| formula | symmetry | case | functional | work function φ [eV] |
|---|---|---|---|---|
| Nb$_{2}$W$_{6}$Mo$_{3}$(110) surface | C2/m, monoclinic | 8.8 Å thick | BEEF-vdW | 4.5 |